Computed values

stannite-type copper cadmium tin selenide, face: (0 0 1) / a learned potential, on slabs that it relaxed and DFT didn't / area-weighted surface energy of the Wulff shape (MLIP-relaxed slabs, no DFT relaxation) 0.54 J m⁻² / fractional contribution of the dominant facet family to the Wulff surface area, using MLFF-relaxed rather than DFT-relaxed slabs 34 % / equilibrium morphology flatness from MLFF-optimised slabs without DFT re-optimisation 1.6 / equilibrium morphology elongation (slabs optimised with an ML potential, not with DFT) 1 / sphericity of the equilibrium crystal shape from slabs relaxed with a machine-learning potential rather than DFT 0.91 / A({001})/A_total in the Wulff construction (slabs relaxed by MLIP only, not DFT) 34.3 %
SrCu2O2 (space group No. 141) / a learned potential, on slabs that it relaxed and DFT didn't / area-weighted surface energy of the Wulff shape (MLIP-relaxed slabs, no DFT relaxation) 0.95 J m⁻² / fractional contribution of the dominant facet family to the Wulff surface area, using MLFF-relaxed rather than DFT-relaxed slabs 57 % / equilibrium morphology flatness from MLFF-optimised slabs without DFT re-optimisation 1 / equilibrium morphology elongation (slabs optimised with an ML potential, not with DFT) 1.07 / sphericity of the equilibrium crystal shape from slabs relaxed with a machine-learning potential rather than DFT 0.893
GaSnO2 (space group No. 166) / a learned potential, on slabs that it relaxed and DFT didn't / area-weighted surface energy of the Wulff shape (MLIP-relaxed slabs, no DFT relaxation) 0.64 J m⁻² / fractional contribution of the dominant facet family to the Wulff surface area, using MLFF-relaxed rather than DFT-relaxed slabs 66 % / equilibrium morphology flatness from MLFF-optimised slabs without DFT re-optimisation 1.17 / equilibrium morphology elongation (slabs optimised with an ML potential, not with DFT) 1 / sphericity of the equilibrium crystal shape from slabs relaxed with a machine-learning potential rather than DFT 0.88